Ba4BiCl5 (Immm) | DD-PBE0 | calculated band gap 2.48 eV
magnesium oxide MgO (Fm-3m, #225), +1.5% [001]/[110] shear strain | B1WC | calculated band gap 6.21 eV [expt.: unstrained MgO (magnesia, Fm-3m): band gap = 7.8 eV]